When SrSnO in P21/m is calculated with r2SCAN, the E_form is -1.92 eV per atom.